DFT results

clean germanium (001) 2×1 surface under an equibiaxial in-plane strain of +1.5%, reaction GeH4(g) → GeH3* + H* (dissociative adsorption) at the two atoms of one dimer (bare Ge and bare Ge), surface cell area 2.64 nm²
functional: r2SCAN+rVV10
d(Ge–Ge) at the TS (bond formed): 2.90 Å
transition-state interatomic distance of the H–Ge bond made in the reaction: 1.70 Å
transition-state interatomic distance of the Ge–H bond broken in the reaction: 1.81 Å
lower bound on the imaginary vibrational wavenumber of the transition state: 288 1/cm

clean (2×1)-reconstructed Si0.75Ge0.25(001) under −1.0% epitaxial strain, matched to Si, reaction GeH4(g) → GeH3* + H* (dissociative adsorption) at the two atoms of one dimer (bare Ge and bare Ge), surface cell area 2.36 nm²
functional: r2SCAN+rVV10
remark: one random arrangement of the alloy
d(Ge–Ge) at the TS (bond formed): 2.88 Å
transition-state interatomic distance of the H–Ge bond made in the reaction: 1.64 Å
transition-state interatomic distance of the Ge–H bond broken in the reaction: 1.89 Å
lower bound on the imaginary vibrational wavenumber of the transition state: 322 1/cm

Si(001)-(2×1):H surface, apart from the reacting sites, reaction Ge2H6(g) → GeH3* + GeH3* (dissociative adsorption) at the two atoms of one dimer (bare Ge and bare Ge), surface cell area 2.36 nm²
functional: r2SCAN+rVV10
Ge-Ge distance at the transition state (a bond that the reaction forms, shorter of two): 2.75 Å
Ge-Ge distance at the transition state (a bond that the reaction forms, longer of two): 3.40 Å
TS bond length of the Ge–Ge bond that is cleaved: 2.68 Å
lower bound on the imaginary vibrational wavenumber of the transition state: 91 1/cm